Simulation summary

[hybrid DFT (HSE06)] tetragonal nickel cobaltite (I4₁/amd), Al at the Ni position, 1 in 4: net μ_spin per cell = 5 μ_B, maximum atom-resolved spin moment = 1.696 μ_B, D(E) averaged from about 0.4 eV below to about 0.4 eV above E_F = 0.180 states/eV per atom, spin polarization near the Fermi level = -96.49 %
[BLYP] rhombohedral K₂MgC₂O₆ (R-3m), B at the C position, 1 in 8: net μ_spin per cell = 0.973 μ_B, maximum atom-resolved spin moment = 0.214 μ_B
[SOGGA] MnPdO4 (P-1), W substituting for Mn, 1 in 6 (remark: doubtful): net μ_spin per cell = 2.968 μ_B
[r2SCAN+rVV10] MgCoCrS4 (Imma), Bi substituting for S (next to 2 Co, 1 Cr and 1 Mg), 1 in 16: net μ_spin per cell = 13 μ_B, maximum atom-resolved spin moment = 2.986 μ_B
[DFT (PBEsol)] triclinic CsInBr₃ (P-1), Se at the Br position (site 1 of 3), 1 in 18: net μ_spin per cell = 1 μ_B, maximum atom-resolved spin moment = 0.251 μ_B
[r2SCAN+D3(BJ)-ATM] tetragonal strontium orthostannate (P4₂/ncm), Ag at the Sr position, 1 in 8: net μ_spin per cell = 1 μ_B, maximum atom-resolved spin moment = 0.312 μ_B
[r2SCAN+rVV10] cubic Ba₂ZrSnO₆ (Fm-3m), Ga at the Sn position, 1 in 4 (remark: doubtful): net μ_spin per cell = 0.331 μ_B, maximum atom-resolved spin moment = 0.033 μ_B
[DD-RSH-CAM] orthorhombic Ga₂SeS (Pmn2₁), As at the Se position (site 1 of 2), 1 in 8 (remark: doubtful): net μ_spin per cell = 0.500 μ_B, maximum atom-resolved spin moment = 0.135 μ_B